Simulation summary

With BLYP, we obtain for Ag2SiSe3 in No. 36 an average electron effective mass of 0.11 m0.

With r²SCAN, we obtain for Ru2GaGe in No. 225 (remark: without LO-TO splitting) a highest-frequency Γ mode without LO–TO splitting of 219 cm⁻¹.

Calculations on stannite Cu2CdSiTe4 (+1% biaxial strain in the (001) plane) with HSE yield a calculated E_gap of 1.21 eV.

With r²SCAN, we obtain for La2Au4ZnGaIn2 in No. 21 (remark: without LO-TO splitting) a highest-frequency Γ mode without LO–TO splitting of 178 cm⁻¹.